Simulation summary

| Compound | Symmetry | System | Functional | Remark | Result | experiment |
|---|---|---|---|---|---|---|
| Zn2Mg2SeTe3 | R3m | +2% uniaxial strain along [11-20] | HSE06 hybrid DFT | - | lowest optical phonon at the zone centre (negative if imaginary) 32.25 cm⁻¹ | - |
| hcp Ru | P63/mmc | +1.5% uniaxial strain along [11-20] | r2SCAN meta-GGA | - | lowest optical phonon at the zone centre (negative if imaginary) 194.6 cm⁻¹ | - |
| Mg₄SnGeO₈ | P3m1, No. 156 | - | GGA-PBEsol | - | formation energy -2.23 eV/atom | - |
| PtIr₂Cu₃ | P6̄m2, No. 187 | with the lattice vectors of PtNi₂Cu₃ | PBEsol+SOC | - | density of states within about 0.2 eV of the Fermi level 0.900 states/eV per atom | - |
| BaPdInAl | R3m, No. 160 | - | GGA-PBEsol | - | lowest optical phonon at the zone centre (negative if imaginary) 69.64 cm⁻¹; resistivity from phonons at 300 K (in the basal plane) 40.78 μΩ cm; resistivity from phonons at 300 K (along c) 145.9 μΩ cm; electron-phonon coupling constant λ 0.892; electrons' mean free path at 300 K 3.501 nm | - |
| monoclinic Ag₂CO₃ | - | 7.5 GPa | GGA-PBEsol | without LO-TO splitting | highest zone-center phonon 1537 cm-1 | - |
| Fr₆Te₂SeS | P3, No. 143 | - | PET-MAD-S 1.6 (machine-learned potential) | - | bulk modulus 13 GPa | - |
| SrZrO₃ | R3̄, No. 148 | - | HSE06 hybrid DFT | - | formation energy -3.36 eV/atom | SrZrO3 (Pnma): formation enthalpy = -1778.2 kJ/mol (298 K) |
| Ba₂Ga₂AlSi | P4̄m2, No. 115 | - | vdW-DF2 | doubtful: it includes the strain energy of another functional's geometry | energy of mixing from BaGaAl and BaGaSi in the P4/nmm structure 9.122 meV/atom | - |
| Ba3As2P | P-62m | - | r2SCAN meta-GGA | - | formation energy -1.29 eV/atom | - |
| Sr₄N₂HI | R3̄m, No. 166 | - | r2SCAN meta-GGA | - | formation energy -1.06 eV/atom | - |
| Re₃SnGe₂ | P6/mmm, No. 191 | with the lattice vectors of Mn₃SnGe₂ | HSE12s | doubtful: it relaxed to a cell whose proportions differ from the given one's by over 8% | density of states within about 0.2 eV of the Fermi level 0.965 states/eV per atom | - |
| TiRhAg2 | I4/mmm | - | HSE06 hybrid DFT | - | lowest optical phonon at the zone centre (negative if imaginary) -81.94 cm⁻¹ | - |
| Al₆N₃PAs₂ | P31m, No. 157 | - | SG4 | - | volume 15.4 Å³/atom | - |
| In₂PAs | C2/m, No. 12 | - | PET-OMAD-S (machine-learned potential) | - | lowest optical phonon at the zone centre (negative if imaginary) 34.90 cm⁻¹; mean lattice thermal conductivity at 300 K 9.595 W/(m K); mean lattice thermal conductivity at 300 K with a single isotope of each element 9.606 W/(m K) | - |
| HfRuVSi₂ | I4̄m2, No. 119 | - | r2SCAN meta-GGA | doubtful | lowest optical phonon at the zone centre (negative if imaginary) 107.0 cm⁻¹ | - |